Calculated properties

## CaNiCo₂O₆ in Cmcm, no. 63
Boltzmann equation in r²SCAN+rVV10 results
coherence fraction κC/(κP + κC) at 300 K from r2SCAN BTE calculations: 0.86 %
ratio of κL in the most conductive direction to that in the least conductive at 300 K (Boltzmann transport, r²SCAN): 5.52
lattice thermal conductivity along the least conductive direction at 300 K (BTE, r2SCAN): 9.40 W/mK
average phonon linewidth-to-frequency ratio at 300 K from the Boltzmann transport equation with r2SCAN: 0.44 %
r²SCAN+rVV10 κl,avg at T = 300 K: 36.1 W/mK

## Ba₆Mg₁₂Bi₁₁Sb in P31m, no. 157
r2SCAN results
volume: 34.2 Å³/atom